* Ru(chd)(CO)3 adsorbed on Al-terminated RuAl(100) precovered with 6.2 CH3 per nm², 1.61 nm² cell, chd: 1,3-cyclohexadiene: RPBE//rev-vdW-DF2 (remark: the same calculation in rev-vdW-DF2 missed its lab check on clean surfaces) E_ads (negative if bound) 0.52 eV, adsorption energy relative to that on the clean surface (positive = destabilized) 0.24 eV
* β-Si3N4(0001) surface with 6.0 NH2 and 6.0 NH groups per nm², Si atom (in C4H12N2Si; bonded to H and 2 N, and to N of the surface) of the adsorbed product of the step N-SiH(NMe2)2* + H → N-SiH(NMe2)(NMeCH2)* + H2 (earlier: SiH(NMe2)3 binds at N-H and loses NMe2 as HNMe2), adsorption density 0.67 nm⁻²: r2SCAN ΔSCF on r2SCAN+rVV10 geometries (remark: not checked against measurements; the product may have lower forms) Si 2p3/2 core-electron binding-energy shift relative to Si with H and 3 N neighbours in gas-phase SiH(NMe2)3 -1.02 eV, initial-state part of the Si 2p3/2 shift (relative to Si bonded to H and 3 N in gaseous SiH(NMe2)3) -0.06 eV, final-state (screening) part of the Si 2p3/2 shift (relative to Si bonded to H and 3 N in gaseous SiH(NMe2)3) -0.96 eV
* uncovered (111) face of CoSi2 with a terminal silicon–cobalt–silicon trilayer, surface Co atom (bonded to 7 Si, and to In of the adsorbate; 0.6 Å below the adsorbate-free surface's top heavy atom) beside intact adsorbed InMe3, adsorption density 0.91 nm⁻²: PBEsol ΔSCF on r2SCAN+rVV10 geometries (remark: its lab check passed, but had no case like this; its calibration, in a metal, may not carry over; at best metastable, as a reacted form is lower) E_B(Co 2p3/2) (E_F = 0, calibrated to one experimental line) 778.35 eV
* Ni1 Si2 [Fm-3m], oxygen at an interstitial site, at 1 bar O2, assuming no compound formation: r2SCAN+rVV10 on rescaled r2SCAN geometries (remark: not checked against measurements; beyond the dilute limit, so only a formal value) log10 of the equilibrium concentration of dissolved O in atoms per host atom at 100 °C 10.0, log10 of the equilibrium concentration of dissolved O in atoms per host atom at 400 °C 3.7, log10 of the equilibrium concentration of dissolved O in atoms per host atom at 800 °C 0.9
* the gas-phase protolysis SiClI2CH3 + HI → SiClI3 + CH4: ωB97X-D3(BJ) length of the new silicon–iodine bond in the first reaction product 2.40 Å, Mayer bond order of the new Si-I bond in the first product 1.23, Hirshfeld charge of Si in the first product 0.20 e, H-C distance (new bond, second product) 1.10 Å, Mayer bond order (MBO) of the newly formed H–C bond in the second product 1.00
* V_Si near the HfO2/Si(001) interface, 0.3 Å into the Si from interface 2, the lower (001) face of Si against HfO2, at a site bonded to 2 O + 2 Si: HSE (remark: one site in one model; the defect moves or rebonds away from this site) net spin moment, q = +1 1 μ_B, minimum cross-vacancy O-Si distance, q = +1 1.77 Å, Hirshfeld spin moment of the Si atom carrying the most spin, charge state +1 0.53 μ_B
* initially bare Ru(10-10), after adsorbing 1.1 H per nm², reaction H(g) → H(surface), 0.92 nm² cell: rev-vdW-DF2//r2SCAN+rVV10 (remark: r2SCAN+rVV10 missed its lab check; r2SCAN+rVV10's magnetism here may be an artefact) avg. reaction energy, zero to current coverage -2.98 eV
* Ge(100)-(2×1):H (one H on each dimer atom) after adsorbing 0.8 HF per nm², removal of one surface atom as GeH2(g), 1.28 nm² surface cell: RPBE//r2SCAN+rVV10 (remark: not checked against measurements; a rebuilt layer, which a real surface needn't reach; an upper bound) ΔE_removal at the most favorable site found, with any ligands drawn from the surface 2.65 eV